Crystal; Symmetry; Case; Theory; Remark; Result
monoclinic hafnia; -; Li on the Hf site (Li_Hf), charge -1; r2SCAN; such values missed their lab check; "initial-state O 1s binding-energy shift from the perfect crystal (one atom 1.9 Å from the defect's centre) -0.85 eV; initial-state O 1s binding-energy shift from the perfect crystal (one atom 2.0 Å from the defect's centre) -0.85 eV; initial-state O 1s binding-energy shift from the perfect crystal (one atom 2.1 Å from the defect's centre) 1.47 eV; initial-state O 1s binding-energy shift from the perfect crystal (one atom 2.2 Å from the defect's centre) -0.67 eV; initial-state O 1s binding-energy shift from the perfect crystal (one atom 2.3 Å from the defect's centre) 1.92 eV; initial-state O 1s binding-energy shift from the perfect crystal (one atom 2.5 Å from the defect's centre) -0.56 eV"
α-quartz silica; P3_221, #154; H interstitial defect (H_i), charge -1; r2SCAN; such values missed their lab check; "initial-state O 1s binding-energy shift from the perfect crystal (one atom 2.2 Å from the defect's centre, the lower in value of 2 sorts there) -1.97 eV; initial-state O 1s binding-energy shift from the perfect crystal (one atom 2.2 Å from the defect's centre, the higher in value of 2 sorts there) -1.80 eV; initial-state O 1s binding-energy shift from the perfect crystal (one atom 2.3 Å from the defect's centre) -1.77 eV; initial-state O 1s binding-energy shift from the perfect crystal (mean over 2 atoms 2.5 Å from the defect's centre) -0.96 eV; initial-state O 1s binding-energy shift from the perfect crystal (one atom 2.7 Å from the defect's centre) -0.74 eV; initial-state O 1s binding-energy shift from the perfect crystal (one atom 2.9 Å from the defect's centre) -0.72 eV"